crystal, symmetry, theory, g(E_F) [per eV per atom]
Y2RhIn3, Pmm2, r2SCAN meta-GGA, 0.51